KCu2NbSe4 in Ama2, W on Nb's site | r²SCAN+rVV10 with HSE06 band edges | zero phonon line (hole capture at charge 0): 1.36 eV | relaxation energy (hole capture at charge 0): 0.18 eV | mean phonon energy (hole capture at charge 0): 27 meV | lower bound on the Huang Rhys factor (hole capture at charge 0): 6.8 | classical barrier to nonradiative capture (hole capture at charge 0): 1.89 eV | emission peak if radiative (hole capture at charge 0): 1.18 eV
AlY$_3$O$_6$ in Cmc2$_1$, Al$_{\mathrm{Y}}$, site 8b at 0.19 0.39 0.04 | r²SCAN with HSE06 band edges (remark: further charges may be stable) | zero phonon line (electron capture at charge +2): 5.13 eV | relaxation energy (electron capture at charge +2): 3.91 eV | mean phonon energy (electron capture at charge +2): 74 meV | lower bound on the Huang Rhys factor (electron capture at charge +2): 53.0 | classical barrier to nonradiative capture (electron capture at charge +2): 0.10 eV
schafarzikite-type MgSb$_2$O$_4$, Sb$_{\mathrm{Mg}}$ | r²SCAN with HSE06 band edges | zero phonon line (electron capture at charge +2): 1.91 eV | relaxation energy (electron capture at charge +2): 1.09 eV | mean phonon energy (electron capture at charge +2): 52 meV | classical barrier to nonradiative capture (electron capture at charge +2): 0.16 eV | emission peak if radiative (electron capture at charge +2): 0.82 eV | emission width at 300 K (electron capture at charge +2): 0.64 eV
ordered In$_{0.25}$Ga$_{0.75}$N in Cm, V$_{\mathrm{In}}$ | r²SCAN with HSE06 band edges (remark: further charges may be stable) | zero phonon line (electron capture at charge +3): 1.28 eV | relaxation energy (electron capture at charge +3): 0.64 eV | mean phonon energy (electron capture at charge +3): 71 meV | classical barrier to nonradiative capture (electron capture at charge +3): 0.16 eV | emission peak if radiative (electron capture at charge +3): 0.64 eV | emission width at 300 K (electron capture at charge +3): 0.54 eV
ordered Ga$_{0.5}$Al$_{1.5}$O$_3$ in R$\bar{3}$, V$_{\mathrm{O}}$, site 18f at 0.0 0.31 0.13 | r²SCAN with HSE06 band edges (remark: further charges may be stable) | zero phonon line (hole capture at charge +1): 3.60 eV | relaxation energy (hole capture at charge +1): 1.54 eV | mean phonon energy (hole capture at charge +1): 66 meV | lower bound on the Huang Rhys factor (hole capture at charge +1): 23.4 | classical barrier to nonradiative capture (hole capture at charge +1): 0.69 eV | emission peak if radiative (hole capture at charge +1): 2.06 eV
Sr3Sc2O6 in I4/mmm, Mg on Sc's site | r²SCAN with HSE06 band edges | zero phonon line (electron capture at charge 0): 3.34 eV | relaxation energy (electron capture at charge 0): 1.02 eV | mean phonon energy (electron capture at charge 0): 57 meV | lower bound on the Huang Rhys factor (electron capture at charge 0): 17.9 | classical barrier to nonradiative capture (electron capture at charge 0): 1.33 eV | emission peak if radiative (electron capture at charge 0): 2.33 eV
RbZn$_2$HP$_2$O$_8$ in P$\bar{1}$, N$_{\mathrm{O}}$, site 2i at 0.43 0.7 0.55 | r²SCAN with HSE06 band edges | zero phonon line (hole capture at charge -1): 3.03 eV | relaxation energy (hole capture at charge -1): 1.18 eV | mean phonon energy (hole capture at charge -1): 114 meV | classical barrier to nonradiative capture (hole capture at charge -1): 0.72 eV | emission peak if radiative (hole capture at charge -1): 1.85 eV | emission width at 300 K (hole capture at charge -1): 0.88 eV
CsRb2CdH5 in I4/mcm, Ba on Cs's site | r²SCAN with HSE06 band edges | zero phonon line (hole capture at charge 0): 3.44 eV | relaxation energy (hole capture at charge 0): 0.44 eV | mean phonon energy (hole capture at charge 0): 59 meV | classical barrier to nonradiative capture (hole capture at charge 0): 5.07 eV | emission peak if radiative (hole capture at charge 0): 3.00 eV | emission width at 300 K (hole capture at charge 0): 0.42 eV